DFT results

Q: What does r2SCAN give for an O atom (bonded to 2 In and 2 Zn; 4.00 Å from the defect) at interstitial H (charge -1; as a hydroxyl; nearest metals In at 2.6 Å, In at 2.8 Å, In at 2.8 Å, In at 2.8 Å and In at 3.2 Å) in amorphous In-Zn oxide (In:Zn = 2:1) (remark: not checked against measurements; a learned potential made the glass; it may ionize in a larger cell; metals trap two of the electrons, and in HSE06 such forms are almost never as stable as charge +1; includes a lasting rearrangement of the glass; without the cell's charged background, about 0.2 eV higher per unit of positive charge; with the core hole its sign may differ)?
A: The initial-state O 1s binding-energy shift (relative to its element's mean in the defect-free film) is 0.18 eV and the initial-state O 1s binding-energy shift (relative to the same atom without the defect) is 0.02 eV.

Task: estimate the r2SCAN result for an O atom (neighbours Ga at 1.89 Å (which has 4 O), Ga at 1.97 Å (4 O), Zn at 2.10 Å (4 O), In at 2.19 Å (5 O); 2.48 Å from the defect) at an O vacancy holding one H (charge -1; as H on metal; the missing O was bonded to 2 In, 1 Ga and 1 Zn; nearest metals Zn at 2.0 Å, In at 2.2 Å, In at 2.3 Å, Ga at 2.5 Å and Ga at 3.3 Å) in amorphous In-Ga-Zn-O (In:Ga:Zn = 4:1:1) (remark: not checked against measurements; a learned potential made the glass; it may ionize in a larger cell; metals trap two of the electrons, and in HSE06 such forms are almost never as stable as charge +1; without the cell's charged background, about 0.2 eV higher per unit of positive charge; with the core hole its sign may differ).
Answer: initial-state O 1s binding-energy shift (relative to its element's mean in the defect-free film) 0.86 eV and initial-state O 1s binding-energy shift (relative to the same atom without the defect) 0.34 eV

Q: What does r2SCAN give for an O atom (bonded to 2 In and 2 Zn; 3.58 Å from the defect) at interstitial H (charge -1; as a hydroxyl; nearest metals Zn at 2.5 Å, Zn at 2.6 Å, Ga at 2.7 Å, In at 2.7 Å and In at 2.8 Å) in amorphous In-Ga-Zn oxide (In:Ga:Zn = 5:1:6) (remark: not checked against measurements; a learned potential made the glass; it may ionize in a larger cell; metals trap two of the electrons, and in HSE06 such forms are almost never as stable as charge +1; includes a lasting rearrangement of the glass; without the cell's charged background, about 0.2 eV higher per unit of positive charge; with the core hole its sign may differ)?
A: The initial-state O 1s binding-energy shift (relative to its element's mean in the defect-free film) is 0.30 eV and the initial-state O 1s binding-energy shift (relative to the same atom without the defect) is -0.16 eV.

Q: What does r2SCAN give for an O atom (bonded to 4 In; 2.86 Å from the defect) at interstitial H (charge +1; as a hydroxyl; nearest metals In at 2.3 Å, In at 2.6 Å, In at 2.7 Å, In at 2.9 Å and In at 3.3 Å) in amorphous In-Ga-Zn-O (In:Ga:Zn = 3:1:1) (remark: not checked against measurements; a learned potential made the glass; includes a lasting rearrangement of the glass; without the cell's charged background, about 0.2 eV higher per unit of positive charge; with the core hole its sign may differ)?
A: The initial-state O 1s binding-energy shift (relative to its element's mean in the defect-free film) is -0.41 eV and the initial-state O 1s binding-energy shift (relative to the same atom without the defect) is -0.39 eV.